Calculated properties

formula	symmetry	case	functional	remark	result
β-Si3N4	P63/m	As on Si's site, charge 0, spin 1/2, about Cs symmetry, nucleus: N with 2 Si at 1.73 Å and 1 As at 1.84 Å, 1.84 Å from the atom with the most spin	r2SCAN on HSE06 geometries	this charge is never the stable one; in a test radical the isotropic part was over 25% off the all-electron value	isotropic hyperfine parameter A_iso of ¹⁴N 34.4 MHz; dipolar hyperfine coupling T of ¹⁴N (A∥ = A_iso + 2T) 3.51 MHz
wurtzite AlN	-	point defect N_i, charge 0, spin 1/2, about Cs symmetry, nucleus: N with 1 N at 1.36 Å and 3 Al at 1.84 to 2.23 Å, part of the defect, 1.36 Å from the atom with the most spin	DD-PBE0 on HSE06 geometries	-	isotropic hyperfine parameter A_iso of ¹⁴N 4.10 MHz; dipolar hyperfine coupling T of ¹⁴N (A∥ = A_iso + 2T) 13.5 MHz; ¹⁴N nuclear quadrupole coupling constant -4.23 MHz; net unpaired spin inside the atomic Voronoi polyhedron 0.217 electrons